First-principles data

r2SCAN+SOC gives a neutral H interstitial in Ga6Al2N5As3 in No. 1 (32-atom cell, from the pure elements) (remark: doubtful: it includes the strain energy of another functional's geometry) a formation energy of 0.68 eV.
HISS gives YMnC2(11-20) in No. 194 (8.4 Å film) (remark: doubtful) an electron work function of 2.57 eV.
PBEsol predicts that Hg at the Ga position in orthorhombic LaGaO3 in No. 62 (1 in 8) has a net spin magnetization integrated over the cell of 1 Bohr magnetons and a maximum spin magnetic moment on a single atom of 0.222 Bohr magnetons.
r2SCAN predicts that La4Rh4InGa in No. 12 has a mean separation ⟨d⟩ between gallium and its 4 closest neighbors of 2.516 angstrom and a mean separation ⟨d⟩ between indium and its 4 closest neighbors of 2.764 angstrom.
HSE06 predicts that La8Pt2Se2TeS3 in No. 12 (remark: doubtful: it includes the strain energy of another functional's geometry) has a heat of formation of -1.93 eV atom⁻¹.
r2SCAN predicts that a neutral vacancy on the O sublattice (next to 3 In and 1 Mg) in MgCdIn4O8 in No. 160 (28-atom cell, from the pure elements) has a formation energy of 4.77 eV.
PBEsol predicts that Ca2Au2Al in No. 15 has a softest optical mode frequency at q = 0 (negative if unstable) of 49.80 cm-1.
LDA predicts that Ge substituting for Ga in K2LiGaF6 in Fm-3m (1 in 4) has a theoretical widest DOS gap near the Fermi level EF of 3.915 eV and a theoretical energy gap between occupied and unoccupied states of 0.309 eV.